According to HSE06+D3(BJ), CuS₂C₂O₆F₆ in P1̄ (-1% uniaxial deformation along [010]) has a net magnetic moment μ of 0.1 Bohr magnetons per atom. At the optB86b-vdW+U level, MnGa₂BiO₈ in Cmmm (keeping the MnGa₂SbO₈ lattice) shows a net magnetic moment μ of 0.2 Bohr magnetons per atom.